Calculated properties

| Compound | Case | Functional | Remark | Result |
|---|---|---|---|---|
| surface reaction CH3N(CH3)NH* → N(CH3)2* + NH* on the N termination of ε-phase TaN(10-11) | - | harmonic transition-state theory on optB88-vdW//rev-vdW-DF2 | the same calculation in rev-vdW-DF2 missed its lab check on barriers | decadic logarithm of the forward rate coefficient in s⁻¹ at 200 °C 11.8; decadic logarithm of the forward rate coefficient in s⁻¹ at 300 °C 12.2; decadic logarithm of the forward rate coefficient in s⁻¹ at 400 °C 12.4; log10 of the reverse rate constant in s⁻¹ at 300 °C, per site at unit coverages -12.2 |
| surface reaction MoO_ad → Mo_ad + O_ad on C/Mo(110) (C precoverage 7.1 atoms nm⁻²) | supercell area of 1.12 nm² | harmonic transition-state theory on r2SCAN+rVV10//rev-vdW-DF2 | the same calculation in rev-vdW-DF2 missed its lab check on clean surfaces' barriers; the surface itself rearranges; the layer rearranges into a higher form than its reference, and a lower one may exist; the layer has a lower arrangement that the search missed; the search may have missed a lower arrangement of the layer; may include a further rebuilding of the surface; only an estimate, as no saddle converged | decadic logarithm of the forward rate coefficient in s⁻¹ at 200 °C 2.9; decadic logarithm of the forward rate coefficient in s⁻¹ at 300 °C 4.7; decadic logarithm of the forward rate coefficient in s⁻¹ at 400 °C 6.0 |
| AlCl* + H* → Al* + HCl* on the Ir(111) surface | - | harmonic transition-state theory on r2SCAN+rVV10//rev-vdW-DF2 | the same calculation in rev-vdW-DF2 missed its lab check on barriers; no saddle was found on the path | base-10 logarithm of the per-site forward rate constant in s⁻¹ at 200 °C and unit coverages -11.5; base-10 logarithm of the per-site forward rate constant in s⁻¹ at 300 °C and unit coverages -6.9; base-10 logarithm of the per-site forward rate constant in s⁻¹ at 400 °C and unit coverages -3.7; log10 of the reverse rate constant in s⁻¹ at 300 °C, per site at unit coverages 12.8 |
| dissociation of SiH2F2* into SiHF2* and H* on Si-terminated hexagonal MoSi2(10-11) | - | harmonic transition-state theory on r2SCAN+rVV10//rev-vdW-DF2 | the same calculation in rev-vdW-DF2 missed its lab check on barriers; the saddle is mainly another motion than the bond's breaking | decadic logarithm of the forward rate coefficient in s⁻¹ at 200 °C 8.8; decadic logarithm of the forward rate coefficient in s⁻¹ at 300 °C 9.3; decadic logarithm of the forward rate coefficient in s⁻¹ at 400 °C 9.7; log10 of the reactive sticking probability at 300 °C -3.7 |
| dissociation of adsorbed CHOH into adsorbed CH and OH on the Si-terminated CoSi2(111) surface | - | harmonic transition-state theory on optB88-vdW//rev-vdW-DF2 | the same calculation in rev-vdW-DF2 missed its lab check on barriers | decadic logarithm of the forward rate coefficient in s⁻¹ at 200 °C 8.3; decadic logarithm of the forward rate coefficient in s⁻¹ at 300 °C 9.0; decadic logarithm of the forward rate coefficient in s⁻¹ at 400 °C 9.6; log10 of the reverse rate constant in s⁻¹ at 300 °C, per site at unit coverages 4.9 |
| TiNF* decomposition to TiF* + N* on the mixed N–Ti termination of TiN(100) | - | harmonic transition-state theory on optB88-vdW//rev-vdW-DF2 | the same calculation in rev-vdW-DF2 missed its lab check on barriers | decadic logarithm of the forward rate coefficient in s⁻¹ at 200 °C -20.8; decadic logarithm of the forward rate coefficient in s⁻¹ at 300 °C -15.0; decadic logarithm of the forward rate coefficient in s⁻¹ at 400 °C -10.9; log10 of the reverse rate constant in s⁻¹ at 300 °C, per site at unit coverages 11.0 |
| the reaction W(CO)3* → W(CO)2* + CO* on Si-terminated tetragonal WSi2(112) | - | harmonic transition-state theory on r2SCAN+rVV10//rev-vdW-DF2 | the same calculation in rev-vdW-DF2 missed its lab check on barriers | decadic logarithm of the forward rate coefficient in s⁻¹ at 200 °C 4.1; decadic logarithm of the forward rate coefficient in s⁻¹ at 300 °C 5.6; decadic logarithm of the forward rate coefficient in s⁻¹ at 400 °C 6.6; log10 of the reverse rate constant in s⁻¹ at 300 °C, per site at unit coverages 10.1 |
| reaction cyclo[CH(Si)CHCHCHCH]* → (Cp)* + Si* on Si/Ti-terminated C54-TiSi2(131) (axes a < b < c) | - | harmonic transition-state theory on RPBE//rev-vdW-DF2 | the saddle is mainly another motion than the bond's breaking | decadic logarithm of the forward rate coefficient in s⁻¹ at 200 °C 10.0; decadic logarithm of the forward rate coefficient in s⁻¹ at 300 °C 10.4; decadic logarithm of the forward rate coefficient in s⁻¹ at 400 °C 10.6; log10 of the reverse rate constant in s⁻¹ at 300 °C, per site at unit coverages 2.4 |